Computed values

| crystal | symmetry | system | method | remark | result |
|---|---|---|---|---|---|
| orthorhombic Ge3Ir2Lu3 | Cmcm | r2SCAN-relaxed structure, a < b < c | r²SCAN + spin-orbit coupling | - | ρ₀λ product along a (constant mean free path approximation) 17.2 ×10⁻¹⁶ Ω m²; b-axis ρ₀λ figure of merit in the constant-mean-free-path approximation 36.1 ×10⁻¹⁶ Ω m²; c-axis ρ₀λ figure of merit in the constant-mean-free-path approximation 34.7 ×10⁻¹⁶ Ω m²; resistivity scaling figure of merit ρλ (constant-λ approximation, from orientation-averaged σ) 26.2 ×10⁻¹⁶ Ω m² |
| hexagonal MgYZn | P-62m | r2SCAN-relaxed structure | GGA-PBEsol | - | ρ₀λ product along a (constant mean free path approximation) 30.4 ×10⁻¹⁶ Ω m²; c-axis ρ₀λ figure of merit in the constant-mean-free-path approximation 9.15 ×10⁻¹⁶ Ω m²; resistivity scaling figure of merit ρλ (constant-λ approximation, from orientation-averaged σ) 17.1 ×10⁻¹⁶ Ω m² |
| monoclinic NbSe3 | P21/m | geometry optimized at the r²SCAN level, axis convention b < a < c | r²SCAN | without dispersion, so weakly bound layers or chains may lie too far apart | resistivity scaling figure of merit ρλ (constant-λ approximation, from orientation-averaged σ) 69.1 ×10⁻¹⁶ Ω m² |
| cubic Ga2NV3 | P4132 | r2SCAN-relaxed structure | r²SCAN | a lower, magnetic state may exist | ρ₀λ product (constant mean free path approximation) 42.9 ×10⁻¹⁶ Ω m² |
| Ca5Pt3 | I4/mcm | r2SCAN structure | r²SCAN | - | ρ₀λ product along a (constant mean free path approximation) 38.6 ×10⁻¹⁶ Ω m²; c-axis ρ₀λ figure of merit in the constant-mean-free-path approximation 27.8 ×10⁻¹⁶ Ω m²; resistivity scaling figure of merit ρλ (constant-λ approximation, from orientation-averaged σ) 34.1 ×10⁻¹⁶ Ω m² |
| tetragonal Bi2Cu2O4Se2Y | I4/mmm | r2SCAN-relaxed structure | GGA-PBEsol | - | ρ₀λ product along a (constant mean free path approximation) 31.3 ×10⁻¹⁶ Ω m²; c-axis ρ₀λ figure of merit in the constant-mean-free-path approximation 617 ×10⁻¹⁶ Ω m²; resistivity scaling figure of merit ρλ (constant-λ approximation, from orientation-averaged σ) 45.8 ×10⁻¹⁶ Ω m² |
| trigonal AuMg3 | P-3c1 | r2SCAN-relaxed structure | r²SCAN + spin-orbit coupling | - | ρ₀λ product along a (constant mean free path approximation) 16.6 ×10⁻¹⁶ Ω m²; c-axis ρ₀λ figure of merit in the constant-mean-free-path approximation 21.8 ×10⁻¹⁶ Ω m²; resistivity scaling figure of merit ρλ (constant-λ approximation, from orientation-averaged σ) 18.0 ×10⁻¹⁶ Ω m² |
| orthorhombic NbPd2 | Immm | - | r²SCAN + spin-orbit coupling | not checked against measurements | ρ₀λ product along a (constant mean free path approximation) 6.11 ×10⁻¹⁶ Ω m²; b-axis ρ₀λ figure of merit in the constant-mean-free-path approximation 8.01 ×10⁻¹⁶ Ω m²; c-axis ρ₀λ figure of merit in the constant-mean-free-path approximation 15.6 ×10⁻¹⁶ Ω m²; directionally averaged resistivity–mean free path product, constant-λ approximation 8.51 ×10⁻¹⁶ Ω m² |
| CaC2-type C2Y | - | r2SCAN-relaxed structure | r²SCAN + spin-orbit coupling | - | ρ₀λ product along a (constant mean free path approximation) 12.6 ×10⁻¹⁶ Ω m²; c-axis ρ₀λ figure of merit in the constant-mean-free-path approximation 8.14 ×10⁻¹⁶ Ω m²; resistivity scaling figure of merit ρλ (constant-λ approximation, from orientation-averaged σ) 10.6 ×10⁻¹⁶ Ω m² |
| MoIr3 | P63/mmc | - | r²SCAN | not checked against measurements | ρ₀λ product along a (constant mean free path approximation) 9.59 ×10⁻¹⁶ Ω m²; c-axis ρ₀λ figure of merit in the constant-mean-free-path approximation 8.43 ×10⁻¹⁶ Ω m²; directionally averaged resistivity–mean free path product, constant-λ approximation 9.17 ×10⁻¹⁶ Ω m² |
| cubic Cr2Ti | Fd-3m | - | r²SCAN + spin-orbit coupling | not checked against measurements | ρ₀λ product (constant mean free path approximation) 13.2 ×10⁻¹⁶ Ω m² |
| orthorhombic In4PbSr3 | Cmcm | r2SCAN-relaxed structure, a < b < c | HSE | - | ρ₀λ product along a (constant mean free path approximation) 51.0 ×10⁻¹⁶ Ω m²; b-axis ρ₀λ figure of merit in the constant-mean-free-path approximation 87.2 ×10⁻¹⁶ Ω m²; c-axis ρ₀λ figure of merit in the constant-mean-free-path approximation 142 ×10⁻¹⁶ Ω m²; resistivity scaling figure of merit ρλ (constant-λ approximation, from orientation-averaged σ) 78.7 ×10⁻¹⁶ Ω m² |
| orthorhombic Pd3Te2 | Cmcm | r2SCAN cell and atomic positions, with b > c > a | r²SCAN | - | ρ₀λ product along a (constant mean free path approximation) 11.5 ×10⁻¹⁶ Ω m²; b-axis ρ₀λ figure of merit in the constant-mean-free-path approximation 21.8 ×10⁻¹⁶ Ω m²; c-axis ρ₀λ figure of merit in the constant-mean-free-path approximation 10.2 ×10⁻¹⁶ Ω m²; resistivity scaling figure of merit ρλ (constant-λ approximation, from orientation-averaged σ) 13.0 ×10⁻¹⁶ Ω m² |
| Heusler LiNi2Sn | - | r2SCAN-relaxed structure | r²SCAN + spin-orbit coupling | the lattice has imaginary phonons at 295 K in one or more functionals | ρ₀λ product (constant mean free path approximation) 7.37 ×10⁻¹⁶ Ω m² |
| L12 LaSn3 | Pm-3m | - | r²SCAN + spin-orbit coupling | not checked against measurements; the lattice has imaginary phonons at 295 K in one or more functionals | ρ₀λ product (constant mean free path approximation) 10.3 ×10⁻¹⁶ Ω m² |
| rhombohedral La3Pd4 | R-3 | r2SCAN-relaxed structure | r²SCAN + spin-orbit coupling | - | ρ₀λ product along a (constant mean free path approximation) 35.4 ×10⁻¹⁶ Ω m²; c-axis ρ₀λ figure of merit in the constant-mean-free-path approximation 16.7 ×10⁻¹⁶ Ω m²; resistivity scaling figure of merit ρλ (constant-λ approximation, from orientation-averaged σ) 25.8 ×10⁻¹⁶ Ω m² |